Calculated properties

At the r²SCAN level, an In atom (with a share of the trapped electrons; neighbours O at 2.13, 2.16, 2.16 and 2.20 Å; nearest metal In at 2.84 Å; 1.89 Å from the defect) at an O vacancy holding one H (charge -1; as H on metal; the missing O was bonded to 3 In; nearest metals In at 1.6 Å, In at 1.9 Å, In at 2.1 Å, Zn at 3.0 Å and Zn at 3.3 Å) in reduced-density amorphous InGaZnO4 (ρ = 4.75 g cm⁻³) (remark: such values missed their lab check, which had only other elements; a learned potential made the glass; it may ionize in a larger cell; metals trap two of the electrons, and in HSE06 such forms are almost never as stable as charge +1; the sign means little, as η is near 1) shows a ¹¹⁵In NMR quadrupolar coupling parameter C_Q of 131 MHz and an electric-field-gradient (EFG) asymmetry η of 0.93.